Simulation summary

r²SCAN+D3(BJ) predicts that NbW$_2$MoSe$_8$ [Pmm2] ((010) in-plane biaxial strain of -1.5%) has a maximum first-shell bond length around tungsten of 2.535 angstrom and a strain along the (010) plane normal of 0.606 %.
PW91 gives Na2Te [Fm-3m] (+2.4% uniaxial strain along [111]) an elastic strain energy of 1.490 meV per atom and an applied uniaxial stress (σ > 0 for tension) of 0.682 GPa.
MACE-MPA-0 (machine-learned potential) gives WCrB$_8$ [C2/m] (ε$_{biax}$ = +3.6% in the (001) plane, all other strains zero) an elastic strain energy of 43.87 meV per atom and an average in-plane normal stress (+ tensile, − compressive) of 22.32 GPa.
HSE06@PBE gives scheelite-type NaO$_4$I [I4$_1$/a] (at 3 GPa) a theoretical band gap of 3.85 eV.